Computed values

CrFeP2 (Pmn2_1) by r2SCAN → bulk resistivity times mean free path along the axis where the product is largest 45.9 ×10⁻¹⁶ Ω m², transport spin polarization 33 %
Hf5Si3N (P6_3/mcm) by r2SCAN → bulk resistivity times mean free path along the axis where the product is largest 34.6 ×10⁻¹⁶ Ω m²
ScPd2Al (P6_3/mmc) by r2SCAN → bulk resistivity times mean free path along the axis where the product is largest 15.8 ×10⁻¹⁶ Ω m²
Zr4SbAs2P (P-6m2) by r2SCAN → bulk resistivity times mean free path along the axis where the product is largest 63.7 ×10⁻¹⁶ Ω m²
Mg2PdBi (Pmma) by r2SCAN → bulk resistivity times mean free path along the axis where the product is largest 20.1 ×10⁻¹⁶ Ω m²
RhIrCu (P4/nmm) by r2SCAN → bulk resistivity times mean free path along the axis where the product is largest 10.1 ×10⁻¹⁶ Ω m²
SrAu11Ge (C2/m) by r2SCAN → bulk resistivity times mean free path along the axis where the product is largest 20.7 ×10⁻¹⁶ Ω m²
SrRh2IrGa4 (R-3m) by r2SCAN → bulk resistivity times mean free path along the axis where the product is largest 111 ×10⁻¹⁶ Ω m²
V5ZnAl4 (P4/mmm) by r2SCAN → bulk resistivity times mean free path along the axis where the product is largest 19.5 ×10⁻¹⁶ Ω m²
La3MnFe8 (R3m) by r2SCAN → bulk resistivity times mean free path along the axis where the product is largest 43.3 ×10⁻¹⁶ Ω m², transport spin polarization 20 %
Zr4Ge2CN (P-3m1) by r2SCAN → bulk resistivity times mean free path along the axis where the product is largest 22.0 ×10⁻¹⁶ Ω m²
Dy5Tl3 (P6_3/mcm) by r2SCAN → bulk resistivity times mean free path along the axis where the product is largest 39.3 ×10⁻¹⁶ Ω m²